Simulation summary

HSE06 gives Zn substituting for Pd in LaPdP (P63/mmc) (1 in 8) (remark: doubtful) a density of states within about 0.4 eV of the Fermi level of 0.377 states/eV per atom.
r2SCAN-L predicts that AuSnSb (R3) has a density of states within about 0.4 eV of the Fermi level of 0.471 states/eV per atom.
vdW-DF-cx predicts that a neutral Ir vacancy in Ba2IrO4 (I4/mmm) (35-atom cell) has a density of states within about 0.4 eV of the Fermi level of 0.588 states/eV per atom.
TM predicts that magnesium replacing zinc in rhombohedral AgInSc<sub>4</sub>Zn<sub>2</sub> (R-3m) (1 in 8) has a density of states within about 0.4 eV of the Fermi level of 0.845 states/eV per atom.
r2SCAN+D4 gives a neutral oxygen vacancy defect in tetragonal Cu<sub>2</sub>La<sub>4</sub>O (I4/mmm) (35-atom cell) a density of states within about 0.4 eV of the Fermi level of 0.846 states/eV per atom.
LDA predicts that Hg substituting for In in Nb3In (Pm-3n) (1 in 8) has a density of states within about 0.4 eV of the Fermi level of 1.271 states/eV per atom.
HISS predicts that platinum replacing palladium in trigonal PPdSc (P31m) (1 in 9) (remark: doubtful: the average over energy may be far from the value at the Fermi level itself, and can even change the other way) has a density of states within about 0.4 eV of the Fermi level of 0.099 states/eV per atom.
r2SCAN gives a neutral platinum vacancy defect (site 1 of 4) in monoclinic CoNi<sub>3</sub>Pt<sub>4</sub>Si<sub>8</sub> (Pm) (32-atom cell) a density of states within about 0.4 eV of the Fermi level of 0.252 states/eV per atom.
rev-vdW-DF2 predicts that triclinic ReTe<sub>4</sub>W (P-1) has a density of states within about 0.4 eV of the Fermi level of 0.357 states/eV per atom.
LDA predicts that a neutral platinum vacancy defect in tetragonal Ga<sub>2</sub>PtRu (P4/mmm) (32-atom cell) has a density of states within about 0.4 eV of the Fermi level of 0.350 states/eV per atom.
r2SCAN predicts that rhenium replacing copper in L21 AlCu<sub>2</sub>Ti (25% Re) has a density of states within about 0.4 eV of the Fermi level of 0.496 states/eV per atom.
SOGGA predicts that a neutral tantalum vacancy defect in tetragonal CuGe<sub>2</sub>Ta (P4/nmm) (32-atom cell) has a density of states within about 0.4 eV of the Fermi level of 0.270 states/eV per atom.
PBEsol predicts that triclinic Ag<sub>2</sub>Au<sub>8</sub>Cr (P-1) (remark: not the ground state) has a density of states within about 0.4 eV of the Fermi level of 0.381 states/eV per atom, a spin polarisation near the Fermi level of 19.88 % and a largest spin moment on one atom of 3.612 μB.
HSE06 gives neutral antisite tin on the titanium sublattice in cubic PdSnTi<sub>6</sub> (Pm-3) (32-atom cell) a density of states within about 0.4 eV of the Fermi level of 0.656 states/eV per atom.
PBEsol predicts that a neutral vanadium vacancy defect in monoclinic S<sub>4</sub>SnV (P2<sub>1</sub>/c) (24-atom cell) has a density of states within about 0.4 eV of the Fermi level of 0.519 states/eV per atom, a spin polarisation near the Fermi level of 9.26 %, a net spin moment of the cell of 2.109 μB and a largest spin moment on one atom of 1.213 μB.
HSE06 predicts that fluorine replacing nitrogen in rhombohedral MgNSr<sub>3</sub> (R-3m) (1 in 7) has a density of states within about 0.4 eV of the Fermi level of 0.569 states/eV per atom.